Computed values

SnSeO5 (space group C2/c, #15) / DFT (PBEsol) / bulk modulus: 55 GPa
YSc2GaC (space group P4/mmm, #123) / r2SCAN meta-GGA / bulk modulus: 98 GPa